Computed values

Compound  Space group  Functional  Result
SrNi2Rh  R-3m  DFT (r2SCAN)  mean Bader basin volume V_Bader of Sr 20.1 Å3; mean Bader basin volume V_Bader of Ni 16.4 Å3; mean Bader basin volume V_Bader of Rh 24.1 Å3
Sn₂FrCl₅  I4/mcm, tetragonal  r2SCAN+rVV10  energy separation ΔE to the next valence band 0.00 eV